Computed values

Within PBE0-D3(BJ)//ωB97X-D3(BJ), the gas-phase oxidative addition RhCp(CO) + Si2H6 → Rh(SiH3)2Cp(CO) (remark: the same calculation in ωB97M-V missed its lab check on transition metals' reaction enthalpies) is found to have a reaction enthalpy at 298 K of -262.7 kJ/mol.
An Al_Ge center in Ge (defects of charge -1 at 1 × 10²⁰ cm⁻³, no scattering by free electrons or holes) was studied in HSE06 (partly with r²SCAN force constants) + T-matrix and Boltzmann transport (remark: the same calculation in r2SCAN missed its lab check on dopants that give free carriers), where its lattice thermal conductivity at 300 K (free paths limited by boundaries to 20 nm) equals 8.09 W/(m K), its lattice thermal conductivity at 300 K (free paths limited by boundaries to 100 nm) equals 17.4 W/(m K) and its lattice thermal conductivity at 300 K (free paths limited by boundaries to 1000 nm) equals 32.1 W/(m K).